Computed values

Crystal	Space group	Case	Theory	Result
Mg2Sc2Ti	I4/mmm, no. 139	applied [001]–[110] shear of +2.25%	HSE06	calculated band gap 0.00 eV
Pt2PbSi2	P6_3/mmc, no. 194	-	HSE03+SOC	density of states within about 0.2 eV of the Fermi level 0.269 states/eV per atom